HgLi₂O₂ (I4/mmm, No. 139)
functional: r2SCAN
average volume per atom: 11.6 Å³ per atom